Crystal; Symmetry; Method; Result; measured
K₂AgNiF₆; Fm3̄m; SevenNet-0 (machine-learned potential); "VRH shear modulus G 14.01 GPa; modulus of elasticity (Hill average) 39.14 GPa; single-crystal elastic constant C11 80.77 GPa; single-crystal elastic constant C12 54.32 GPa; single-crystal elastic constant C44 14.56 GPa"; -
In₃AlSb₃As; R3m; PET-MAD-S 1.6 (machine-learned potential); "VRH shear modulus G 22.23 GPa; modulus of elasticity (Hill average) 57.75 GPa; single-crystal elastic constant C11 82.55 GPa; single-crystal elastic constant C12 33.70 GPa; single-crystal elastic constant C13 27.84 GPa; single-crystal elastic constant C33 87.07 GPa"; -
Ba2TiNbTe6; P-3m1; SevenNet-0 (machine-learned potential); "VRH shear modulus G 3.47 GPa; modulus of elasticity (Hill average) 10.03 GPa; single-crystal elastic constant C11 41.16 GPa; single-crystal elastic constant C12 32.66 GPa; single-crystal elastic constant C13 23.93 GPa; single-crystal elastic constant C33 34.85 GPa"; -
rocksalt CdS; Fm3̄m; DFT-PBE; "VRH shear modulus G 34.83 GPa; modulus of elasticity (Hill average) 90.09 GPa; single-crystal elastic constant C11 122.3 GPa; single-crystal elastic constant C12 47.78 GPa; single-crystal elastic constant C44 33.30 GPa"; "CdS (P63mc): Young's modulus 45 GPa; CdS (hexagonal, P63mc): shear modulus 15 GPa (293 K, polycrystal average from single-crystal data)"
HfZrN₂; P6̄m2; PET-OMat-S (machine-learned potential); "VRH shear modulus G 140.7 GPa; modulus of elasticity (Hill average) 352.4 GPa; single-crystal elastic constant C11 450.5 GPa; single-crystal elastic constant C12 143.7 GPa; single-crystal elastic constant C13 117.0 GPa; single-crystal elastic constant C33 478.9 GPa"; -
InAlP₂; P4̄m2; MACE-MPA-0 (machine-learned potential); "VRH shear modulus G 39.61 GPa; modulus of elasticity (Hill average) 103.1 GPa; single-crystal elastic constant C11 151.2 GPa; single-crystal elastic constant C12 40.15 GPa; single-crystal elastic constant C13 69.75 GPa; single-crystal elastic constant C33 120.2 GPa"; -
W4S2Se3Te3; P3m1; rVV10; "VRH shear modulus G 31.46 GPa; modulus of elasticity (Hill average) 77.55 GPa; single-crystal elastic constant C11 155.2 GPa; single-crystal elastic constant C12 37.86 GPa; single-crystal elastic constant C13 13.59 GPa; single-crystal elastic constant C33 55.59 GPa"; -
Hg₂SnS₃; P3̄m1; PET-OMat-S (machine-learned potential); "VRH shear modulus G 12.43 GPa; modulus of elasticity (Hill average) 34.88 GPa; single-crystal elastic constant C11 84.91 GPa; single-crystal elastic constant C12 50.01 GPa; single-crystal elastic constant C13 46.96 GPa; single-crystal elastic constant C33 84.22 GPa"; -
PtPdNi₂; I4/mmm; EAM (force field); "VRH shear modulus G 55.71 GPa; modulus of elasticity (Hill average) 152.9 GPa; single-crystal elastic constant C11 250.1 GPa; single-crystal elastic constant C12 166.5 GPa; single-crystal elastic constant C13 183.7 GPa; single-crystal elastic constant C33 229.8 GPa"; -
Ti₂TaNbCo₈; R3m; MACE-MPA-0 (machine-learned potential); "VRH shear modulus G 72.55 GPa; modulus of elasticity (Hill average) 195.2 GPa; single-crystal elastic constant C11 315.5 GPa; single-crystal elastic constant C12 161.5 GPa; single-crystal elastic constant C13 154.7 GPa; single-crystal elastic constant C33 323.9 GPa"; -
Ti2TaVSi4; Pmmm; PET-OMat-S (machine-learned potential); "VRH shear modulus G 59.06 GPa; modulus of elasticity (Hill average) 156.6 GPa"; -
Cd₂Zn₃SeTe₄; Imm2; PET-MAD-S 1.6 (machine-learned potential); "VRH shear modulus G 19.80 GPa; modulus of elasticity (Hill average) 51.77 GPa"; -